DFT results

1. Rh2CrSb (I4/mmm): GGA-PBE density 10.22 g/cc, ΔE vs. competing phases 40 meV/atom, E_coh 4.81 eV per atom, DOS at the Fermi level 0.65 per eV per atom